First-principles data

Q: What does r²SCAN+rVV10 give for monoclinic TiTeSe [P2/m]?
A: The imaginary part of the dielectric constant due to interband transitions at 0.5 eV is 23, the imaginary part of the dielectric constant due to interband transitions at 0.75 eV is 18, the imaginary part of the dielectric constant due to interband transitions at 1 eV is 18, the imaginary part of the dielectric constant due to interband transitions at 1.25 eV is 19, the imaginary part of the dielectric constant due to interband transitions at 1.5 eV is 16 and the imaginary part of the dielectric constant due to interband transitions at 2 eV is 9.2.

Task: estimate the r²SCAN+rVV10 result for (N2H5)(BF4) [C2/c].
Answer: formation energy from the elements -1.53 eV atom⁻¹

Task: estimate the r²SCAN shifted to the HSE06 gap result for monoclinic LiSmP4O12 [C2/c].
Answer: long-wavelength limit of the optical refractive index n∞ 1.61, clamped-ion dielectric permittivity ε(∞) 2.58, refractive index n (λ = 589 nm) 1.62, long-wavelength refractive-index anisotropy 0.028, refractive-index anisotropy at 589 nm 0.029 and Vd 80

Q: What does DFT (r2SCAN) give for orthorhombic La3Au3Zn8 [Immm]?
A: The dNN(Zn–Zn) is 2.58 angstrom, the minimum gold–zinc bond distance d_min is 2.62 angstrom and the minimum lanthanum–zinc bond distance d_min is 3.12 angstrom.

Q: What does r²SCAN+U+rVV10 give for monoclinic LiCaMnCl5 [C2/c]?
A: The AFM–PM transition temperature TN is 0.62 K, the molecular-field ordering temperature is 1.1 K, the TCW is -1.5 K, the magnon bandwidth W is 0.13 meV, the maximum magnon velocity is 0.090 km s⁻¹ and the slowest magnon speed is 0.03 km s⁻¹.

Q: What does DFT (r2SCAN) give for tetragonal Fe4CoRhSi2 [P-4m2]?
A: The 3d-projected local density of states at the Fermi level per eV per iron atom is 0.47, the 3d-projected local density of states at the Fermi level per eV per cobalt atom is 0.53, the 4d-projected local density of states at the Fermi level per eV per rhodium atom is 0.49 and the 3p-projected local density of states at the Fermi level per eV per silicon atom is 0.19.

Q: What does DFT (r2SCAN) give for tetragonal V5Cr4Au [P4/mmm]?
A: The plasma frequency ωp is 3.68 eV, the vF,rms is 2.91 ×10⁵ m/s, the ρλ is 12.3 ×10⁻¹⁶ Ω m², the lowest free-carrier plasma energy is 3.03 eV, the largest principal plasma frequency is 3.96 eV and the ρ × λ (best axis) is 10.8 ×10⁻¹⁶ Ω m².

Q: What does r²SCAN+rVV10 give for orthorhombic MnScInTe3 [Cmcm]?
A: The minimum manganese–tellurium bond distance d_min is 2.66 angstrom, the minimum scandium–tellurium bond distance d_min is 2.96 angstrom and the minimum indium–tellurium bond distance d_min is 3.45 angstrom.

Task: estimate the r²SCAN+rVV10 result for C5H11F3N2 [P-1].
Answer: ratio of bulk modulus to shear modulus 2.98, longitudinal sound velocity 3.81 km s⁻¹, shear wave velocity 1.84 km s⁻¹, average acoustic velocity 2.06 km s⁻¹, ΘD 304 K and minimum lattice thermal conductivity 1.0 W/mK

Task: estimate the DFT (r2SCAN) result for orthorhombic ordered TiGe1.5Si0.5 [Pmma].
Answer: L* 77, CIELAB a* 1, CIELAB b* (+ yellow, − blue) -1 and chroma in the CIE L*a*b* colour space 1

Task: estimate the r²SCAN+rVV10 result for triclinic RbAs2S4 [P-1].
Answer: ΔE_hull 4 meV atom⁻¹, E_coh per atom 3.26 eV atom⁻¹ and crystallographic density Dx 3.47 g cm⁻³

Q: What does DFT (r2SCAN) give for monoclinic La2Au [C2/m]?
A: The N(EF) is 0.83 per eV per atom.

Q: What does r²SCAN+U give for monoclinic FeInCrF6 [C2]?
A: The electron effective mass at 2° from the c axis is 2.1 m0, the effective electron mass in the b direction is 2.6 m0 and the mn* at 2° to the bc-plane normal is 2.7 m0.

Q: What does DFT (r2SCAN) give for HfZrSi2 [P21/m]?
A: The dNN(Si–Si) is 2.46 angstrom, the minimum hafnium–silicon bond distance d_min is 2.72 angstrom and the minimum zirconium–silicon bond distance d_min is 2.72 angstrom.

Q: What does DFT (r2SCAN) give for tetragonal Ca2Zn4GaSi3 [P-4m2]?
A: The N(EF) is 0.18 per eV per atom.

Task: estimate the DFT (r2SCAN) result for MgRuSi [Fmmm].
Answer: intensity reflection coefficient at 450 nm 40 %, intensity reflection coefficient at 550 nm 34 %, intensity reflection coefficient at 633 nm 35 % and intensity reflection coefficient at 650 nm 35 %